Calculated properties

RPBE//rev-vdW-DF2 gives TaF4 adsorbed on the (110) facet of Al3Ta with Al as the terminating layer (remark: the same calculation in rev-vdW-DF2 missed its lab check) an energy of adsorption (negative = exothermic) of -1.92 eV and an energy of formation from Ta(s), HF(g) and H2(g) of -4.95 eV.